Calculated properties

monoclinic (P21/c) HfO2 with Al on 12.5% of the cation sites, Si on 6.25% of the cation sites and compensating vacancies on 3.12% of the O sites, stress-free, one quasi-random Hf26Al4Si2O62 cell by r2SCAN (remark: not checked against measurements) -> energy relative to the polar Pca21 phase -90.2 meV per formula unit
tetragonal (P42/nmc) Hf0.5Zr0.5O2 with Ag on 6.25% of the cation sites and compensating vacancies on 4.69% of the O sites, stress-free, one quasi-random Hf15Zr15Ag2O61 cell by r2SCAN (remark: the same calculation in r2SCAN+rVV10 missed its lab check; the tetragonal cell is distorted, and is tetragonal only on average) -> energy relative to the polar Pca21 phase -16.4 meV per formula unit
monoclinic P21/c ZrO2 with 6.25% cation-site K doping and 4.69% of O sites vacant for charge compensation, stress-free, one quasi-random Zr30K2O61 cell by r2SCAN (remark: not checked against measurements; a more distorted form of the stress-free polar phase is lower) -> energy relative to the polar Pca21 phase -33.9 meV per formula unit
Mg-doped tetragonal (P42/nmc) Hf0.75Zr0.25O2 with Mg on 6.25% of cation sites and compensating vacancies on 3.12% of O sites, stress-free, one quasi-random Hf23Zr7Mg2O62 cell by PBEsol (remark: the same calculation in r2SCAN+rVV10 missed its lab check; the tetragonal cell is distorted, and is tetragonal only on average) -> energy relative to the polar Pca21 phase 4.1 meV per formula unit
Pbcn-phase HfO2 with Tb substituting 6.25% of the cations, compensated by O vacancies at 1.56% of O sites, stress-free, one quasi-random Hf30Tb2O63 cell by r2SCAN (remark: not checked against measurements) -> energy relative to the polar Pca21 phase 48.2 meV per formula unit
aluminum and molybdenum co-doped Hf0.5Zr0.5O2, monoclinic P21/c polymorph, 12.5% and 6.25% of cation sites respectively, stress-free, one quasi-random Hf13Zr13Al4Mo2O64 cell by r2SCAN+rVV10 (remark: not checked against measurements) -> energy relative to the polar Pca21 phase -50.0 meV per formula unit
La/P-codoped HfO2 in the antipolar Pbca phase, 6.25 cation% La and 6.25 cation% P, stress-free, one quasi-random Hf28La2P2O64 cell by r2SCAN+rVV10 (remark: not checked against measurements; the polar phase is strongly distorted) -> energy relative to the polar Pca21 phase 13.1 meV per formula unit
yttrium and vanadium co-doped ZrO2, monoclinic P21/c polymorph, 6.25% and 6.25% of cation sites respectively, stress-free, one quasi-random Zr28Y2V2O64 cell by HSE06 on r2SCAN+rVV10 geometries (remark: not checked against measurements) -> energy relative to the polar Pca21 phase -47.3 meV per formula unit
co-substituted antipolar Pbca-HfO2 with Gd at a cation fraction of 12.5% and F at an anion fraction of 6.25%, stress-free, one quasi-random Hf28Gd4O60F4 cell by HSE06 on r2SCAN+rVV10 geometries (remark: not checked against measurements) -> energy relative to the polar Pca21 phase -10.1 meV per formula unit
tetragonal P42/nmc Hf0.5Zr0.5O2 with La and P substituting 6.25% and 6.25% of the cations, respectively, stress-free, one quasi-random Hf14Zr14La2P2O64 cell by HSE06 on r2SCAN+rVV10 geometries (remark: the same calculation in r2SCAN+rVV10 missed its lab check; the polar phase is strongly distorted; a more distorted form of the stress-free polar phase is lower; the tetragonal cell is distorted, and is tetragonal only on average) -> energy relative to the polar Pca21 phase -122.8 meV per formula unit
gallium and phosphorus co-doped Hf0.5Zr0.5O2, monoclinic P21/c polymorph, 3.12% and 3.12% of cation sites respectively, stress-free, one quasi-random Hf15Zr15GaPO64 cell by LDA (remark: not checked against measurements) -> energy relative to the polar Pca21 phase -47.0 meV per formula unit
tetragonal P42/nmc ZrO2 with Ge and Ti substituting 6.25% and 6.25% of the cations, respectively, stress-free, one quasi-random Zr28Ge2Ti2O64 cell by r2SCAN (remark: the same calculation in r2SCAN+rVV10 missed its lab check; the polar phase is strongly distorted) -> energy relative to the polar Pca21 phase -12.6 meV per formula unit
Zn/Mo-codoped ZrO2 in the antipolar Pbca phase, 6.25 cation% Zn and 6.25 cation% Mo, stress-free, one quasi-random Zr28Zn2Mo2O64 cell by PBEsol (remark: not checked against measurements) -> energy relative to the polar Pca21 phase -1.9 meV per formula unit
Mg/Mo-codoped ZrO2 in the antipolar Pbca phase, 3.12 cation% Mg and 3.12 cation% Mo, stress-free, one quasi-random Zr30MgMoO64 cell by PBEsol (remark: not checked against measurements) -> energy relative to the polar Pca21 phase -11.0 meV per formula unit
nonpolar orthorhombic Pbcn polymorph of HfO2 at cation fractions of 6.25% Sr and 6.25% W, stress-free, one quasi-random Hf28Sr2W2O64 cell by HSE06 on r2SCAN+rVV10 geometries (remark: not checked against measurements) -> energy relative to the polar Pca21 phase -18.7 meV per formula unit
Mg/W-codoped ZrO2 in the antipolar Pbca phase, 3.12 cation% Mg and 3.12 cation% W, stress-free, one quasi-random Zr30MgWO64 cell by HSE06 on r2SCAN+rVV10 geometries (remark: not checked against measurements) -> energy relative to the polar Pca21 phase -6.1 meV per formula unit
barium and niobium co-doped HfO2, monoclinic P21/c polymorph, 6.25% and 12.5% of cation sites respectively, stress-free, one quasi-random Hf26Nb4Ba2O64 cell by HSE06 on r2SCAN+rVV10 geometries (remark: not checked against measurements) -> energy relative to the polar Pca21 phase -82.2 meV per formula unit
monoclinic P21/c Hf0.5Zr0.5O2 with 6.25% cation-site Tb doping and 1.56% of O sites vacant for charge compensation, stress-free, one quasi-random Hf15Zr15Tb2O63 cell by HSE06 on r2SCAN+rVV10 geometries (remark: not checked against measurements) -> energy relative to the polar Pca21 phase -57.0 meV per formula unit
monoclinic (P21/c) HfO2 with Ba on 3.12% of the cation sites and Mo on 3.12% of the cation sites, stress-free, one quasi-random Hf30BaMoO64 cell by r2SCAN+rVV10 (remark: not checked against measurements) -> energy relative to the polar Pca21 phase -31.2 meV per formula unit
antipolar Pbca phase of Hf0.75Zr0.25O2 with Ca substituted on 6.25% of the cation sites and 3.12% of the O sites vacant for charge compensation, stress-free, one quasi-random Hf23Zr7Ca2O62 cell by r2SCAN+rVV10 (remark: not checked against measurements) -> energy relative to the polar Pca21 phase -23.0 meV per formula unit
tetragonal P42/nmc Hf0.5Zr0.5O2 with Ge and Ce substituting 6.25% and 6.25% of the cations, respectively, stress-free, one quasi-random Hf14Zr14Ge2Ce2O64 cell by r2SCAN (remark: the same calculation in r2SCAN+rVV10 missed its lab check) -> energy relative to the polar Pca21 phase -30.9 meV per formula unit
non-polar orthorhombic (Pbcn) HfO2 with N on 1.56% of the anion sites and F on 1.56% of the anion sites, stress-free, Hf32O62NF cell by r2SCAN+rVV10 (remark: not checked against measurements) -> energy relative to the polar Pca21 phase 75.2 meV per formula unit
antipolar orthorhombic (Pbca) Hf0.5Zr0.5O2 with Mg on 6.25% of the cation sites and W on 6.25% of the cation sites, stress-free, one quasi-random Hf14Zr14Mg2W2O64 cell by r2SCAN+rVV10 (remark: not checked against measurements) -> energy relative to the polar Pca21 phase -10.6 meV per formula unit
antipolar orthorhombic (Pbca) HfO2 with Al on 12.5% of the cation sites and Mo on 6.25% of the cation sites, stress-free, one quasi-random Hf26Al4Mo2O64 cell by r2SCAN+rVV10 (remark: not checked against measurements) -> energy relative to the polar Pca21 phase 23.5 meV per formula unit